Simulation summary

| compound | system | theory | remark | result |
|---|---|---|---|---|
| MoF2(ads) → MoF(ads) + F(ads) on Mo(110) at a N precoverage of 8.0 nm⁻² | A = 1.12 nm² | RPBE//rev-vdW-DF2 | this method puts whole depositions too far uphill; the surface itself rearranges | reaction energy E_rxn, non-interacting separate adsorbates 0.31 eV |
| clean Ru(0001) | reaction Ru(dmbd)(CO)3 → Ru(dmbd)(CO)2* + CO* (Ru(dmbd)(CO)3 = tricarbonyl(2,3-dimethylbutadiene)ruthenium) at a full inhibitor layer of butanal (bound by butanal → C4H7O* + ½ H2; 3.8 per nm²), less one molecule per cell,, supercell area of 1.57 nm² | r²SCAN+rVV10 | not checked against measurements; the inhibitors move aside, over an unknown barrier | energy of the adsorbed products relative to the separated reactants -3.13 eV |